Calculated properties

DFT-r2SCAN gives Ti2TaSn (Cmcm) a V/N of 17.9 A^3/atom.

r2SCAN+U predicts that santarosaite (CuB2O4) has a compression modulus of 190 GPa.

DFT-HSE06 gives Sr5Ti2N6 (P-1) a net spin moment of 0.00 Bohr magnetons per atom.

r2SCAN+rVV10 predicts that β-SbBr3 has a shear modulus G of 6 GPa and an E of 15 GPa.

G0W0 with the Bethe-Salpeter equation (from r2SCAN) predicts that NdNb2O6F (Imma) (remark: 4f levels left out) has a lowest direct exciton energy (G0W0+BSE) of 3.75 eV and a calculated E_b of the optical-gap exciton of 0.63 eV.

DFT-r2SCAN gives the F interstitial in Nb4O5 (P42/nmc) (remark: may include the filling of a band) a binding energy of an extra fluorine atom to the host lattice of 2.00 eV.

r2SCAN+U+rVV10 predicts that Ti2V4O9(01-12) surface (P-3c1) has a surface formation energy of 1.69 J/m².

DFT-r2SCAN predicts that La12Ni23Rh36Au (P-6m2) has a net spin moment of 0.00 Bohr magnetons per atom.

DFT-r2SCAN predicts that the neutral Tm vacancy in Tm2RuCd2 (I4/mmm) (μ_Tm at the Tm-rich limit) has an E_f of 2.95 eV.

DFT-r2SCAN gives KNaPrNbO5(112) surface (P4/nmm) a surface formation energy of 0.72 J/m².

DFT-r2SCAN gives ScAl (Cmcm) a shear modulus G of 54 GPa and an E of 132 GPa.

DFT-r2SCAN gives Hf5CN4(10-110) surface (R-3m) (remark: on (1 0 −1 10), O next to Hf, H to C and Hf) a r2SCAN E_act for H2O_ads dissociation of 0.21 eV and a r2SCAN transition-state energy for H2O dissociation of -0.568 eV.